Formula & Method & Remark & ΔH‡_298 (single step) [kJ mol⁻¹] \\
\hline
the gas-phase reaction SiH3N(CH3)2 → HN(CH3)2 + SiH2 & r²SCAN+rVV10//PBE0-D3(BJ) & the same calculation in ωB97M-V missed its lab check on main-group barriers; the saddle lies below the separated products & 256.3 \\